Compound  Case  Theory  Remark  Harmonic wavenumber of the lowest mode in the band [1/cm]  Upper end of the band's harmonic frequency range [1/cm]
bare (0001)-oriented Ru  band of the C-H stretch of CH3 bonded to N (the lower in wavenumber of 2 such; 2 modes per cell) at the reacting site before the step NMe2* → MeN=CH2* + H* (earlier: NMe2 is adsorbed alone), cell area 1.0 nm²  r2SCAN+rVV10  such values missed their lab check in r2SCAN+rVV10  2775  2808
dimerized Ge(100)-(2×1) slab with one Ge–SH and one Ge–H bond per dimer (all Ge–SH on the same side of the row)  band of the bend of SH bonded to Ge (2 modes per cell) at the reacting site after the step S-H* + Hf(NMe2)4 → S-Hf(NMe2)3* + HNMe2, cell area 1.3 nm²  r2SCAN+rVV10  the product may have lower forms  730  764
Q³ α-cristobalite SiO2(101) surface (4.9 SiOH nm⁻²)  band of the bend of CH bonded to two C and Ru (mixed with the Si-O stretch of OH bonded to Ru and Si; the 5th highest in wavenumber of 5 such; 7 modes per cell) at the reacting site before the step O-Ru(C5H5)* + HCOOH → O-Ru(O2CH)* + CpH (earlier: RuCp2 binds at O-H and loses Cp as CpH), cell area 1.6 nm²  r2SCAN+rVV10  such values missed their lab check in r2SCAN+rVV10  818  903